{"compound": "reaction Al(C2H5)3* → Al(C2H5)2* + C2H5* on Al-terminated RuAl(100) precovered with 2.5 Me-amd per nm²", "system": "1.61 nm² cell, Me-amd: N,N'-dimethylacetamidinate", "method": "rev-vdW-DF2", "remark": "the layer rearranges into a higher form than its reference, and a lower one may exist", "breaking Al-C bond distance at the TS [Å]": 3.76, "rigid-slab imaginary frequency at the first-order saddle point, given as a positive number [cm-1]": 54, "net Bader charge of the adsorbate at the transition state [e]": -0.50, "change in forward activation energy on including zero-point energy [eV]": -0.03}